rev-vdW-DF2 with spin-orbit coupling predicts that a 6-layer stack of WSe2 in AbA CaC BcB CaC AbA BcB stacking (sites lettered from the bottom, anions in capitals) (remark: not checked against measurements) has a contribution of layer 6 from the bottom to the valence band maximum of 99 %, a conduction band edge Ec at 0.56 of the Γ–K distance from the zone center, relative to the vacuum level on the upper side of -4.251 eV, a layer-resolved CBM weight (layer 1, numbered bottom to top) of 5 %, a layer-resolved CBM weight (layer 2, numbered bottom to top) of 21 %, a layer-resolved CBM weight (layer 3, numbered bottom to top) of 40 % and a layer-resolved CBM weight (layer 4, numbered bottom to top) of 24 %.